First-principles data

| Formula | Space group | Functional | Cell parameter a [angstrom] | Unit-cell edge length b [angstrom] | Lattice constant c [angstrom] | Density ρ [g/cm3] | Average nearest-neighbour interatomic distance [angstrom] |
|---|---|---|---|---|---|---|---|
| K2TlPO4 | Imm2 | r²SCAN | 5.665 | 8.071 | 6.025 | 4.551 | 1.926 |